First-principles data

crystal  case  functional  remark  result
O_i defect in amorphous In-Ga-Zn oxide, cation ratio In:Ga:Zn = 1:2:1  at a site where it rests at charge 0 as a peroxide ion, with O bonded to Zn at 2.08 Å, Ga at 2.17 Å, In at 2.22 Å, and O bonded to Ga at 2.12 Å, In at 2.18 Å  HSE06  a learned potential made the glass; not checked against measurements, and a related check on crystals missed; one site in one model  (0/−2) level relative to the valence band maximum 1.30 eV
Cl at the coincidence interface of Mo(110) with TiN(001)  one solute atom per 0.84 nm², matched at 12:10 surface cells, rotated by 26.2°, TiN strained by -1.9% and -4.1%  RPBE  not checked against measurements; an idealized interface, with no sites tried inside the TiN  minimum segregation energy over all sites, relative to a substitutional site in bulk Mo (negative if bound) -2.69 eV
HCOOH on alpha-cristobalite SiO2(101) bearing 4.9 surface Si-CH3 groups per nm²  non-dissociative adsorption, θ = 0.61 nm⁻²  ωB97M-V//r2SCAN+rVV10  not checked against measurements  adsorption energy, defined as E(adsorbate/surface) − E(surface) − E(free adsorbate) -0.47 eV
Cl segregated at the fcc Cu Σ5 (310)[001] symmetric tilt GB  on Cu sites, solute coverage 1.24 atoms/nm²  r2SCAN + Landauer transport  this method missed its lab check on pure metals' clean boundaries  solute-induced increase in specific grain boundary resistance 0.165 fΩ m²; RA product 0.318 fΩ m²; mean electron reflectivity 26.7 %; Landauer conductance per unit area 0.8394 ×10¹⁵ S/m²
gas-phase dissociative ionization e⁻ + AlCpCl2 → AlCl2 + Cp⁺ + 2 e⁻  -  r2SCAN-D4//ωB97X-D3(BJ)  not checked against measurements  Eth (thermochemical, 0 K) 11.44 eV
hexafluoroacetylacetone (enol) adsorbed on amorphous Si3N4 with 4.3 NH2 and 4.3 NH per nm²  coverage 0.86 per nm², reacted: split into C5HO2F6 (unbound) and H (on N), 1 O-H bond opened  r2SCAN+rVV10  not checked against measurements; one small patch, and a learned potential made the glass; the surface is metastable, as it has a lower form; other products may be lower  reaction energy for chemisorption from the gas, with reaction at the surface (negative = exothermic) -1.47 eV
S at the coincidence interface of Ru(0001) with β-Si3N4(0001)  most energetically favourable site, 1 impurity atom per 1.58 nm², cell matching 25:3, misorientation 30°, strain on Si3N4 2.6%/2.6%  r²SCAN  an idealized interface, with no sites tried inside the Si3N4  shortest S–Ru interatomic distance involving the solute 2.40 Å; atoms-in-molecules (AIM) charge of the S solute atom -0.57 e; V_Voronoi of the S solute 14.7 Å^3
oxygen-vacancy–fluorine complex near the interface of an amorphous HfO2 film on amorphous InGaZn4O7  at a depth of 1.0 Å in amorphous HfO2 from interface 1  HISS  one site in one model; shallow levels aren't counted  stable charge state across the a-InGaZn4O7 band gap 1 e
non-crystalline In–Ga–Zn oxide with [In]:[Ga]:[Zn] = 3:1:2  O atom (bonded to 3 In and 1 Zn; 3.61 Å from the defect) at an O vacancy (charge 0; the missing O was bonded to 1 In and 3 Zn; nearest metals In at 1.7 Å, Zn at 2.0 Å, Zn at 2.3 Å, Zn at 2.5 Å and Zn at 3.4 Å)  r²SCAN  such values missed their lab check; a learned potential made the glass; it may ionize in a larger cell  ¹⁷O C_Q 1.13 MHz; asymmetry parameter η of the electric field gradient tensor 0.75
reaction Mo(N(CH3)2)2N* → Mo(N(CH3)2)N* + N(CH3)2* on Mo/N-terminated β-Mo2N(001)  -  optB88-vdW//rev-vdW-DF2  this method puts whole depositions too far uphill  ΔrE for separately adsorbed species 0.71 eV
clean Ru(10-10) surface after uptake of 8.7 O atoms/nm²  in-plane supercell area: 0.92 nm2  r2SCAN+rVV10  r2SCAN+rVV10's magnetism here may be an artefact  average Bader charge on added O atoms coordinated to 3 Ru -0.85 e; d(O-Ru), mean for added O bonded to 3 Ru 2.018 Å
N_O in amorphous In-Ga oxide (In:Ga = 2:1)  O site, original bond lengths 1.83 Å (Ga), 2.03 Å (In), 2.11 Å (In), Fermi energy at the CBM, relative to ½N2 and ½O2  HSE06 (relaxed in HSE06)  a learned potential made the glass; not checked against measurements, and a related check on crystals missed; one site in one model  energy of formation for charge state +1 5.29 eV; energy of formation for charge state 0 4.79 eV; energy of formation for charge state -1 4.33 eV
Na in place of Li at the 180° domain wall on (11-20) in R3c LiNbO3  the Y wall, charge 0, defect at (0.25, 0.25, 0.25) of the non-polar parent's rhombohedral cell, one defect per 82 Å² of wall  r2SCAN+rVV10  not checked against measurements  defect binding energy at the domain wall, where positive values favor binding 0.022 eV; unsigned energy difference of the defect between the two domains 0.000 eV
amorphous WO3 slab with a surface OH density of 4.1 per nm², modeling the native oxide on tungsten  reaction O-H* + Ru(EtCp)2 → O-Ru(EtCp)* + EtCpH (Ru(EtCp)2 = bis(ethylcyclopentadienyl)ruthenium) at a full inhibitor layer of (dimethylamino)trimethylsilane (bound by SiMe3(NMe2) + H* → SiC3H9* + C2H7N; 2.7 per nm²), 1.46 nm² periodic slab model  optB88-vdW//r2SCAN+rVV10  not checked against measurements; one patch of a glass that a learned potential made  reaction energy to the adsorbed products, relative to the separated reactants 2.08 eV; overall energy change of reaction from isolated reactants to isolated products 3.00 eV
a-InGaZnO4 (low density, 5.24 g/cc)  O atom (bonded to 1 In, 2 Ga and 1 Zn; 2.57 Å from the defect) at an O vacancy (charge +2; the missing O was bonded to 1 In, 1 Ga and 2 Zn; nearest metals In at 2.3 Å, Zn at 2.4 Å, Zn at 2.5 Å, Ga at 2.8 Å and Zn at 3.4 Å)  r²SCAN  such values missed their lab check; a learned potential made the glass  ¹⁷O C_Q 4.24 MHz; asymmetry parameter η of the electric field gradient tensor 0.31
the aqueous cleavage of the Si-Si bond of SiH3-SiH3 (a cluster model of silicon) by H2F3⁻  3 further explicit waters, etchant at 1 mol/L, associative path  ωB97M-V/SMD//B3LYP-D4  this method missed its lab check  relative Gibbs energy of the pre-reactive complex (25 °C, separated reactants as zero) 28.1 kJ mol⁻¹; Gibbs activation energy ΔG‡ of TS1 measured from the separate reactants (2 H transfers with formation of the Si-F bond, 25 °C) 75.7 kJ mol⁻¹; free energy ΔG of the reaction intermediate referenced to infinitely separated reactants (adduct, 25 °C) 62.5 kJ mol⁻¹; free energy of the second transition state (Si–Si bond breaking, 2 hydrogen transfers) with respect to the isolated reactants at 25 °C 89.8 kJ mol⁻¹; ΔG of the product complex vs. separated reactants (25 °C) -75.9 kJ mol⁻¹